Fe₂CoNiAl₄ in #123 | EAM (force field) | energy of mixing from FeNiAl2 and FeCoAl2 in the Fm-3m structure 0.162 meV/atom